Simulation summary

formula & space group & system & method & remark & tensile surface stress averaged over directions [N/m] \\
\hline
Sc2Nb & C2/m & (001) surface, ending in Sc over ScNb & r²SCAN & - & 1.9 \\
Pt4Zn3Al (114) & I4/mmm & Pt4Zn3Al-terminated, with Pt4Zn3Al beneath & r²SCAN & - & 3.7 \\
LaAsO3 (001) & P21/m & O-terminated, with As beneath & r²SCAN & - & 0.7 \\
MoPt (101) & Pmma & Mo-terminated, with Pt beneath & r²SCAN & - & 1.7 \\
UReC2 (100) & Pnma & URe-terminated, with C beneath & r²SCAN & - & 0.3 \\
Ti6In2N & P-3m1 & (10-11) surface, ending in 2 Ti over In & r²SCAN & - & 0.7 \\
MgCd4Te5 & I-4m2 & (100) surface, ending in MgCd4Te5 over MgCd4Te5 & r2SCAN+rVV10 & - & 0.3 \\
NiAs-type RhBi (10-11) & - & terminated by half a plane of Rh, with Bi beneath & r²SCAN & - & 0.4 \\
Bi3ScS6 (11-20) & R-3 & Bi-terminated, with S beneath & r2SCAN+rVV10 & - & 0.4 \\
Ca2BiPtO6 (111) & P21/c & O-terminated, with 3 O, O and Ca beneath & r²SCAN & - & 1.2 \\
TiRu3O8 & Immm & (110) surface, ending in half a plane of Ti over O & r²SCAN & - & -0.6 \\
TmAl2 (100) & Fd-3m & terminated by half a plane of Al, with Tm beneath & r²SCAN & - & 1.7 \\
KNdW2O8 & C2/m & (110) surface, ending in O over O and KNdO2 & r²SCAN & 4f levels left out & 1.0 \\
Hf2AlGe3 (100) & Amm2 & terminated by half a plane of HfGe2, with HfAlGe beneath & r²SCAN & - & 1.8 \\
Sn3WO6 (001) & C2/c & O-terminated, with Sn beneath & r2SCAN+rVV10 & - & 0.2 \\
BaCuBi (10-10) & P63/mmc & terminated by Cu (out of CuBi), with Bi (out of CuBi) and 2 Ba beneath & r2SCAN+rVV10 & - & -0.2 \\
Ta3AlC (010) & Cmcm & Al-terminated, with 2 Ta beneath & r²SCAN & - & 2.1 \\
inverse Heusler Fe2CoGe (100) & - & terminated by half a plane of FeGe, with FeCo beneath & r²SCAN & - & 3.3 \\
MgZr3N (111) & Pm-3m & terminated by half a plane of N, with MgZr3 beneath & r²SCAN & - & 0.2 \\
CeSn3 (111) & Pm-3m & CeSn3-terminated, with CeSn3 beneath & r²SCAN & - & 0.5 \\
B-V2O5 (001) & - & O-terminated, with O beneath & r²SCAN & - & 2.1 \\
Ba2InSbSe5 & Cmc21 & (010) surface, ending in Se over Se & r2SCAN+rVV10 & - & 0.4 \\
ScTiN2 (110) & P4/mmm & ScTiN2-terminated, with ScTiN2 beneath & r²SCAN & - & 3.4 \\
Cu2SiSe3 (110) & Cmc21 & CuSiSe2-terminated, with Cu2Se2 beneath & r²SCAN & - & 0.2 \\
HoZn3 & Pnma & (101) surface, ending in Zn over Ho & r²SCAN & - & 0.5 \\
BaMg5Ag2 (011) & Immm & terminated by half a plane of Ba, with Mg beneath & r²SCAN & - & 0.3 \\
Zr4Fe4Si7 (210) & I4/mmm & ZrSi2-terminated, with Si beneath & r²SCAN & - & 1.0 \\
Li9Al4Sn5 & P-3m1 & (10-11) surface, ending in half a plane of Li over Sn & r²SCAN & - & 1.4 \\
LaNiBN (110) & P4/nmm & terminated by half a plane of Ni, with LaBN beneath & r²SCAN & - & 1.5 \\
Mn3Al2B2 (001) & Cmmm & terminated by half a plane of Mn, with Al2B2 beneath & r²SCAN & - & 1.0 \\
LaSb2 (001) & Cmce & Sb-terminated, with La beneath & r2SCAN+rVV10 & - & 0.0 \\
BaMoO3(SeO3) & P21/c & (11-1) surface, ending in O over BaOSe and O & r²SCAN & - & 0.3 \\